[r2SCAN] Sc3Zr5 [Pmm2]: DOS(EF) = 0.80 per eV per atom
[r2SCAN+U+rVV10] NaCu2ZrCl8 [P-1]: sodium electric field gradient (Vzz) = -0.52 ×10²¹ V/m², (Vxx − Vyy)/Vzz at the Na site = 0.99, Na quadrupolar coupling constant CQ (absolute value) = 1.31 MHz, highest Na NQR frequency = 0.753 MHz, copper electric field gradient (Vzz) = -8.66 ×10²¹ V/m², (Vxx − Vyy)/Vzz at the Cu site = 0.50